Calculated properties

amorphous In-Ga-Zn oxide (In:Ga:Zn = 1:4:1), O atom (bonded to 1 In and 2 Ga; 3.83 Å from the defect) at interstitial H (charge -1; as H on metal; nearest metals In at 1.7 Å, Ga at 2.6 Å, In at 2.7 Å, Ga at 2.8 Å and Zn at 2.8 Å) / LAK on r2SCAN geometries (remark: such values missed their lab check; a learned potential made the glass; usually not the lowest form at this charge) / ¹⁷O quadrupolar coupling constant C_Q 6.32 MHz
amorphous In-Zn-O with In:Zn = 5:1, O atom (neighbours In at 2.08 Å (which has 5 O), In at 2.14 Å (5 O), In at 2.20 Å (6 O), Zn at 2.28 Å (5 O); 3.66 Å from the defect) at an O vacancy holding two H (charge 0; as two H on metals; the missing O was bonded to 3 In; nearest metals In at 1.8 Å, In at 2.2 Å, In at 2.3 Å, In at 3.1 Å and In at 3.3 Å) / HSE06 on r2SCAN geometries (remark: such values missed their lab check; a learned potential made the glass; includes a lasting rearrangement of the glass) / ¹⁷O quadrupolar coupling constant C_Q 3.73 MHz / asymmetry parameter η of the electric field gradient tensor 0.42
amorphous In-Ga-Zn oxide (In:Ga:Zn = 3:1:1), O atom (bonded to 3 In and 1 Ga; 3.28 Å from the defect) at interstitial H (charge -1; as H on metal; nearest metals In at 1.9 Å, In at 2.0 Å, Zn at 2.7 Å, Ga at 2.9 Å and In at 3.4 Å) / HSE06 on r2SCAN geometries (remark: such values missed their lab check; a learned potential made the glass; usually not the lowest form at this charge) / ¹⁷O quadrupolar coupling constant C_Q 3.93 MHz
amorphous In-Ga-Zn oxide (In:Ga:Zn = 10:1:1), O atom (bonded to 2 In and 1 Zn at 2.02 to 2.12 Å), defect-free, quenched sample 6 / LAK on r2SCAN geometries (remark: such values missed their lab check; a learned potential made the glass) / ¹⁷O quadrupolar coupling constant C_Q 2.55 MHz
amorphous In-Zn-O with In:Zn = 1:5, O atom (bonded to 4 Zn at 1.92 to 2.17 Å), melt-quench model no. 4, without defects / LAK on r2SCAN geometries (remark: such values missed their lab check; a learned potential made the glass) / ¹⁷O quadrupolar coupling constant C_Q 0.95 MHz
amorphous In-Zn-O with In:Zn = 1:2, O atom (bonded to 2 In and 2 Zn; to 2 In and 1 Zn without the defect; 3.24 Å from the defect) at interstitial H (charge -1; as a hydroxyl; nearest metals Zn at 2.5 Å, Zn at 2.7 Å, In at 2.8 Å, Zn at 2.8 Å and In at 3.1 Å) / HSE06 on r2SCAN geometries (remark: such values missed their lab check; a learned potential made the glass; it may ionize in a larger cell; metals trap two of the electrons, and in HSE06 such forms are almost never as stable as charge +1; includes a lasting rearrangement of the glass) / ¹⁷O quadrupolar coupling constant C_Q -2.68 MHz
amorphous indium gallium zinc oxide with an atomic ratio of In:Ga:Zn = 1:1:4, O atom (bonded to 1 In, 1 Ga and 2 Zn; 2.80 Å from the defect) at interstitial H (charge -1; as H on metal; nearest metals In at 1.8 Å, In at 2.1 Å, Zn at 2.2 Å, Zn at 2.4 Å and Zn at 3.2 Å) / HSE06 on r2SCAN geometries (remark: such values missed their lab check; a learned potential made the glass; usually not the lowest form at this charge) / ¹⁷O quadrupolar coupling constant C_Q 2.98 MHz
amorphous In2O3, O atom (bonded to 3 In; to 4 In without the defect; 3.40 Å from the defect) at an O vacancy (charge 0; the missing O was bonded to 3 In; nearest metals In at 1.8 Å, In at 2.0 Å, In at 2.6 Å, In at 3.5 Å and In at 3.8 Å) / DFT-r2SCAN (remark: such values missed their lab check; a learned potential made the glass; the structure isn't a minimum in HSE06) / ¹⁷O quadrupolar coupling constant C_Q 3.50 MHz / asymmetry parameter η of the electric field gradient tensor 0.75
amorphous In-Ga-O with In:Ga = 1:2, O atom (bonded to 3 Ga at 1.79 to 1.93 Å), melt-quench model no. 4, without defects / r2SCAN with semicore states (remark: such values missed their lab check; a learned potential made the glass; the sign means little, as η is near 1) / ¹⁷O quadrupolar coupling constant C_Q 4.58 MHz
amorphous Ga-Zn oxide (Ga:Zn = 1:1), O atom (bonded to 1 Ga and 2 Zn; 3.37 Å from the defect) at an O vacancy holding one H (charge +1; as H on metal; the missing O was bonded to 2 Ga and 1 Zn; nearest metals Ga at 1.8 Å, Zn at 2.0 Å, Ga at 2.8 Å, Ga at 3.5 Å and Ga at 3.6 Å) / DFT-r2SCAN (remark: such values missed their lab check; a learned potential made the glass) / ¹⁷O quadrupolar coupling constant C_Q -4.84 MHz / asymmetry parameter η of the electric field gradient tensor 0.29
amorphous In-Ga-Zn oxide (In:Ga:Zn = 1:2:1), O atom (bonded to 1 In and 2 Ga; 2.31 Å from the defect) at an O vacancy holding one H (charge -1; as H on metal; the missing O was bonded to 1 In and 2 Ga; nearest metals Ga at 1.9 Å, In at 2.0 Å, Ga at 2.5 Å, Zn at 2.7 Å and In at 3.1 Å) / DFT-r2SCAN (remark: such values missed their lab check; a learned potential made the glass; metals trap two of the electrons, and in HSE06 such forms are almost never as stable as charge +1; includes a lasting rearrangement of the glass) / ¹⁷O quadrupolar coupling constant C_Q 6.21 MHz / asymmetry parameter η of the electric field gradient tensor 0.28
amorphous Ga2O3, O atom (bonded to 3 Ga; 3.76 Å from the defect) at an O vacancy holding two H (charge +2; as one H on metal and a hydroxyl; the missing O was bonded to 3 Ga; nearest metals Ga at 1.7 Å, Ga at 2.1 Å, Ga at 2.9 Å, Ga at 3.3 Å and Ga at 3.4 Å) / LAK on r2SCAN geometries (remark: such values missed their lab check; a learned potential made the glass) / ¹⁷O quadrupolar coupling constant C_Q 4.38 MHz
amorphous In-Ga-O with In:Ga = 1:5, O atom (bonded to 1 In and 2 Ga; 3.88 Å from the defect) at interstitial H (charge -1; as H on metal; nearest metals In at 1.8 Å, Ga at 2.5 Å, Ga at 2.7 Å, Ga at 2.9 Å and Ga at 3.0 Å) / DFT-r2SCAN (remark: such values missed their lab check; a learned potential made the glass; usually not the lowest form at this charge) / ¹⁷O quadrupolar coupling constant C_Q 5.46 MHz / asymmetry parameter η of the electric field gradient tensor 0.33
amorphous In-Zn-O with In:Zn = 2:1, O atom (bonded to 3 In and 1 Zn; 3.19 Å from the defect) at an O vacancy (charge +2; the missing O was bonded to 2 In and 2 Zn; nearest metals Zn at 2.0 Å, In at 2.2 Å, Zn at 2.3 Å, In at 2.4 Å and In at 3.6 Å) / LAK on r2SCAN geometries (remark: such values missed their lab check; a learned potential made the glass; includes a lasting rearrangement of the glass) / ¹⁷O quadrupolar coupling constant C_Q 3.28 MHz
amorphous In-Ga-Zn oxide (In:Ga:Zn = 1:3:6), O atom (bonded to 1 Ga and 3 Zn; 3.61 Å from the defect) at an O vacancy with one H 2.9 Å away (charge -1; as H on metal; the missing O was bonded to 1 Ga and 2 Zn; the metals nearest to the vacant site are Ga at 1.5 Å, Zn at 1.7 Å, Zn at 1.8 Å, Zn at 2.7 Å and Ga at 3.3 Å) / HSE06 on r2SCAN geometries (remark: such values missed their lab check; a learned potential made the glass; metals trap two of the electrons, and in HSE06 such forms are almost never as stable as charge +1; the sign means little, as η is near 1) / ¹⁷O quadrupolar coupling constant C_Q 1.38 MHz
amorphous Ga-Zn-O with Ga:Zn = 1:2, O atom (bonded to 1 Ga and 2 Zn; 2.97 Å from the defect) at an O vacancy holding one H (charge +1; as H on metal; the missing O was bonded to 1 Ga and 2 Zn; nearest metals Ga at 1.7 Å, Zn at 1.9 Å, Zn at 3.3 Å, Zn at 3.3 Å and Ga at 3.3 Å) / LAK on r2SCAN geometries (remark: such values missed their lab check; a learned potential made the glass) / ¹⁷O quadrupolar coupling constant C_Q -5.00 MHz
amorphous In-Ga oxide (In:Ga = 3:1), O atom (bonded to 2 In and 1 Ga; 3.12 Å from the defect) at an O vacancy with one H 2.6 Å away (charge -1; as H on metal; the missing O was bonded to 3 In; the metals nearest to the vacant site are In at 1.6 Å, In at 2.2 Å, In at 2.5 Å, In at 2.8 Å and Ga at 3.0 Å) / LAK on r2SCAN geometries (remark: such values missed their lab check; a learned potential made the glass; it may ionize in a larger cell; metals trap two of the electrons, and in HSE06 such forms are almost never as stable as charge +1) / ¹⁷O quadrupolar coupling constant C_Q 5.83 MHz
amorphous In-Zn-O with In:Zn = 1:1, O atom (bonded to 2 In and 2 Zn; 2.93 Å from the defect) at interstitial H (charge -1; as a hydroxyl; nearest metals Zn at 2.5 Å, Zn at 2.7 Å, In at 2.8 Å, In at 2.8 Å and In at 3.0 Å) / DFT-r2SCAN (remark: such values missed their lab check; a learned potential made the glass; it may ionize in a larger cell; metals trap two of the electrons, and in HSE06 such forms are almost never as stable as charge +1) / ¹⁷O quadrupolar coupling constant C_Q -3.21 MHz / asymmetry parameter η of the electric field gradient tensor 0.27
amorphous Ga-Zn-O with Ga:Zn = 1:5, O atom (bonded to 1 Ga and 3 Zn at 1.84 to 2.14 Å) (the lower in coupling of 2 such), melt-quench model no. 3, without defects / r2SCAN with semicore states (remark: such values missed their lab check; a learned potential made the glass; the sign means little, as η is near 1) / ¹⁷O quadrupolar coupling constant C_Q -2.41 MHz
amorphous In-Ga-Zn oxide (In:Ga:Zn = 2:3:1), O atom (bonded to 3 Ga; 2.55 Å from the defect) at interstitial H (charge -1; as a hydroxyl; nearest metals Ga at 2.4 Å, Zn at 2.6 Å, In at 2.8 Å, Ga at 3.0 Å and Ga at 3.1 Å) / HSE06 on r2SCAN geometries (remark: such values missed their lab check; a learned potential made the glass; metals trap two of the electrons, and in HSE06 such forms are almost never as stable as charge +1; includes a lasting rearrangement of the glass; the sign means little, as η is near 1) / ¹⁷O quadrupolar coupling constant C_Q 5.75 MHz
amorphous Ga-Zn-O with Ga:Zn = 2:1, O atom (bonded to 1 Ga and 2 Zn at 1.82 to 1.91 Å) (the lower in coupling of 2 such), melt-quench model no. 4, without defects / r2SCAN with semicore states (remark: such values missed their lab check; a learned potential made the glass) / ¹⁷O quadrupolar coupling constant C_Q 4.64 MHz
amorphous Ga-Zn-O with Ga:Zn = 5:1, O atom (bonded to 2 Ga and 1 Zn at 1.84 to 1.92 Å), melt-quench model no. 5, without defects / LAK on r2SCAN geometries (remark: such values missed their lab check; a learned potential made the glass) / ¹⁷O quadrupolar coupling constant C_Q 4.54 MHz
amorphous In-Ga oxide (In:Ga = 1:1), O atom (bonded to 1 In and 2 Ga at 1.81 to 2.21 Å), defect-free, quenched sample 8 / r2SCAN with semicore states (remark: such values missed their lab check; a learned potential made the glass) / ¹⁷O quadrupolar coupling constant C_Q 5.84 MHz
amorphous indium gallium zinc oxide with an atomic ratio of In:Ga:Zn = 2:1:2, O atom (bonded to 3 In and 1 Zn; 3.06 Å from the defect) at an O vacancy holding one H (charge +1; as H on metal; the missing O was bonded to 2 In and 1 Zn; nearest metals In at 2.0 Å, Zn at 2.1 Å, In at 2.1 Å, Zn at 2.9 Å and Ga at 3.6 Å) / LAK on r2SCAN geometries (remark: such values missed their lab check; a learned potential made the glass) / ¹⁷O quadrupolar coupling constant C_Q -1.42 MHz
amorphous In-Ga-O with In:Ga = 2:1, O atom (neighbours Ga at 1.99 Å (which has 6 O), In at 2.22 Å (4 O), In at 2.23 Å (6 O), In at 2.36 Å (4 O); 2.64 Å from the defect) at interstitial H (charge -1; as H on metal; nearest metals In at 1.8 Å, In at 2.0 Å, Ga at 2.4 Å, Ga at 3.3 Å and Ga at 3.6 Å) / HSE06 on r2SCAN geometries (remark: such values missed their lab check; a learned potential made the glass; usually not the lowest form at this charge; the sign means little, as η is near 1) / ¹⁷O quadrupolar coupling constant C_Q -2.86 MHz / asymmetry parameter η of the electric field gradient tensor 0.98
InGaZnO<sub>4</sub> with an amorphous structure, O atom (bonded to 2 In and 2 Ga; 2.78 Å from the defect) at an O vacancy (charge +2; the missing O was bonded to 2 In and 2 Ga; nearest metals In at 2.2 Å, Ga at 2.3 Å, Ga at 2.4 Å, In at 2.7 Å and Ga at 3.3 Å) / LAK on r2SCAN geometries (remark: such values missed their lab check; a learned potential made the glass) / ¹⁷O quadrupolar coupling constant C_Q -3.19 MHz
amorphous In-Ga-Zn oxide (In:Ga:Zn = 5:1:6), O atom (bonded to 1 In, 1 Ga and 2 Zn; 3.53 Å from the defect) at an O vacancy holding two H (charge 0; as two H on metals; the missing O was bonded to 4 Zn; nearest metals Zn at 1.9 Å, Zn at 1.9 Å, Zn at 1.9 Å, Zn at 2.2 Å and Ga at 3.5 Å) / LAK on r2SCAN geometries (remark: such values missed their lab check; a learned potential made the glass) / ¹⁷O quadrupolar coupling constant C_Q -3.66 MHz
amorphous In-Ga-Zn oxide (In:Ga:Zn = 5:1:3), O atom (bonded to 1 In and 3 Zn; 3.36 Å from the defect) at interstitial H (charge -1; as H on metal; nearest metals Zn at 1.7 Å, Zn at 1.9 Å, In at 2.3 Å, Ga at 2.4 Å and Zn at 3.1 Å) / DFT-r2SCAN (remark: such values missed their lab check; a learned potential made the glass; usually not the lowest form at this charge) / ¹⁷O quadrupolar coupling constant C_Q 3.79 MHz / asymmetry parameter η of the electric field gradient tensor 0.47
amorphous In-Zn-O with In:Zn = 1:3, O atom (bonded to 2 In and 2 Zn; 2.76 Å from the defect) at an O vacancy holding two H (charge +2; as one H on metal and a hydroxyl; the missing O was bonded to 1 In and 3 Zn; nearest metals In at 1.9 Å, Zn at 2.2 Å, Zn at 2.2 Å, Zn at 2.3 Å and In at 3.3 Å) / LAK on r2SCAN geometries (remark: such values missed their lab check; a learned potential made the glass) / ¹⁷O quadrupolar coupling constant C_Q -2.19 MHz
amorphous indium gallium zinc oxide with an atomic ratio of In:Ga:Zn = 2:1:3, O atom (bonded to 2 In and 2 Zn at 1.97 to 2.23 Å), melt-quench model no. 6, without defects / r2SCAN with semicore states (remark: such values missed their lab check; a learned potential made the glass) / ¹⁷O quadrupolar coupling constant C_Q -1.85 MHz